Simulation summary

monoclinic HfO2 (P21/c), Os on Hf's site, net spin 1 μB at charge -1 and 0 μB at charge -2 by DFT (r2SCAN) (remark: such values missed their lab check) → E(q = -1, Req of q = -2) − E(q = -1, Req of q = -1) 1.09 eV, Huang–Rhys factor for lattice relaxation after the charge-state change -2 → -1, evaluated in charge state -1 39, effective phonon frequency ħΩ for charge state -1 in the -1/-2 configuration coordinate diagram 22 meV, E(q = -2, Req of q = -1) − E(q = -2, Req of q = -2) 0.93 eV, Huang–Rhys factor for lattice relaxation after the charge-state change -1 → -2, evaluated in charge state -2 37, effective phonon frequency ħΩ for charge state -2 in the -1/-2 configuration coordinate diagram 19 meV
low quartz (silicon(IV) oxide), V_O defect, spin state with total moment 1 μB for defect charge +1 and 0 μB for defect charge 0, metastable form of the defect at charge 0 by hybrid DFT (HSE06) (remark: one charge is never the lowest (negative U); such values missed their lab check) → E(q = +1, Req of q = 0) − E(q = +1, Req of q = +1) 1.56 eV, Huang–Rhys factor for lattice relaxation after the charge-state change 0 → +1, evaluated in charge state +1 32, effective phonon frequency ħΩ for charge state +1 in the +1/0 configuration coordinate diagram 43 meV, E(q = 0, Req of q = +1) − E(q = 0, Req of q = 0) 1.53 eV, Huang–Rhys factor for lattice relaxation after the charge-state change +1 → 0, evaluated in charge state 0 30, effective phonon frequency ħΩ for charge state 0 in the +1/0 configuration coordinate diagram 44 meV
diamond cubic elemental silicon, Au_Si defect, total magnetic moment 2 μB for q = +1 and 1 μB for q = 0 by DD-r2SCAN (remark: the spin is unsure; such values missed their lab check) → E(q = +1, Req of q = 0) − E(q = +1, Req of q = +1) 0.13 eV, Huang–Rhys factor for lattice relaxation after the charge-state change 0 → +1, evaluated in charge state +1 8.2, effective phonon frequency ħΩ for charge state +1 in the +1/0 configuration coordinate diagram 16 meV, E(q = 0, Req of q = +1) − E(q = 0, Req of q = 0) 0.05 eV, Huang–Rhys factor for lattice relaxation after the charge-state change +1 → 0, evaluated in charge state 0 3.0, effective phonon frequency ħΩ for charge state 0 in the +1/0 configuration coordinate diagram 16 meV
β-trisilicon tetranitride, Rh_i defect, total magnetic moment 1 μB for q = 0 and 0 μB for q = -1 by DFT (r2SCAN) (remark: such values missed their lab check) → E(q = 0, Req of q = -1) − E(q = 0, Req of q = 0) 1.03 eV, Huang–Rhys factor for lattice relaxation after the charge-state change -1 → 0, evaluated in charge state 0 46, effective phonon frequency ħΩ for charge state 0 in the 0/-1 configuration coordinate diagram 18 meV, E(q = -1, Req of q = 0) − E(q = -1, Req of q = -1) 1.19 eV, Huang–Rhys factor for lattice relaxation after the charge-state change 0 → -1, evaluated in charge state -1 47, effective phonon frequency ħΩ for charge state -1 in the 0/-1 configuration coordinate diagram 22 meV
wurtzite gallium mononitride (P6_3mc), Ga_N defect, total magnetic moment 2 μB for q = +2 and 3 μB for q = +1 by DFT (r2SCAN) (remark: such values missed their lab check) → E(q = +2, Req of q = +1) − E(q = +2, Req of q = +2) 0.47 eV, Huang–Rhys factor for lattice relaxation after the charge-state change +1 → +2, evaluated in charge state +2 15, effective phonon frequency ħΩ for charge state +2 in the +2/+1 configuration coordinate diagram 24 meV, E(q = +1, Req of q = +2) − E(q = +1, Req of q = +1) 0.67 eV, Huang–Rhys factor for lattice relaxation after the charge-state change +2 → +1, evaluated in charge state +1 18, effective phonon frequency ħΩ for charge state +1 in the +2/+1 configuration coordinate diagram 32 meV
4H-carborundum, F_C–V_Si pair, Si at the h site, C at the k site, total moment 1 μB for q = -2 and 0 μB for q = -3, metastable geometry for q = -3 by DFT (r2SCAN) (remark: such values missed their lab check) → E(q = -2, Req of q = -3) − E(q = -2, Req of q = -2) 0.32 eV, Huang–Rhys factor for lattice relaxation after the charge-state change -3 → -2, evaluated in charge state -2 5.0, effective phonon frequency ħΩ for charge state -2 in the -2/-3 configuration coordinate diagram 54 meV, E(q = -3, Req of q = -2) − E(q = -3, Req of q = -3) 0.38 eV, Huang–Rhys factor for lattice relaxation after the charge-state change -2 → -3, evaluated in charge state -3 5.7, effective phonon frequency ħΩ for charge state -3 in the -2/-3 configuration coordinate diagram 59 meV